Simulation summary

HSE06 run on 3C-silicon carbide [F-43m], Si vacancy defect complexed with a C-on-Si antisite, 3C polytype, charge -1, spin 3/2, about Cs symmetry, nucleus: C with 1 C at 1.67 Å and 3 Si at 1.91 to 1.93 Å, 2.55 Å from the atom with the most spin finished: smallest-magnitude principal value of the ¹³C hyperfine tensor = 14.2 MHz, intermediate-magnitude principal value of the ¹³C hyperfine tensor = 14.2 MHz, ¹³C hyperfine tensor eigenvalue with the largest absolute value = 19.0 MHz, core polarisation term of the ¹³C isotropic HFCC = -1.29 MHz
HSE06 run on C [Fd-3m], Mg on C's site next to Si on C's site, charge -1, spin 1/2, about Cs symmetry, nucleus: C with 2 C at 1.44 to 1.45 Å, 1 Mg at 1.80 Å and 1 Si at 1.94 Å, with the most spin finished: smallest-magnitude principal value of the ¹³C hyperfine tensor = 60.2 MHz, intermediate-magnitude principal value of the ¹³C hyperfine tensor = 61.5 MHz, ¹³C hyperfine tensor eigenvalue with the largest absolute value = 222 MHz, core polarisation term of the ¹³C isotropic HFCC = -63.0 MHz